Calculated properties

Within DD-PBE0 on HSE06 geometries, a defect pair of an O vacancy and Nb incorporated on the Zr sublattice in monoclinic ZrO2 [P2_1/c, #14] (charge -2, spin 1/2, on the O site with 4 Zr at a mean 2.21 Å, about C1 symmetry, nucleus: Zr with 6 O at 2.11 to 2.24 Å, 3.12 Å from the atom with the most spin) (remark: hardly checked against measurements for such a metal; the isotropic part is numerically unsure by about 3 MHz; the isotropic part lacks core polarization) is found to have an isotropic hyperfine parameter a for zirconium-91 of -11.7 MHz.